* Mn2Pt5Zn, thin (100)-oriented layer, parent-cubic {110} orientation, thickness of about 8 Å, with replacement of the outermost manganese by iron: HSE06 density of states within about 0.2 eV of the Fermi energy 0.324 states/eV per atom, DOS spin polarization near EF -23.35 %, max. atomic spin moment ms 4.313 Bohr magnetons
* Fe2Co5Ge (space group Pbam), (100) surface, 12.2 Å film: HISS net spin moment 1.89 μB per atom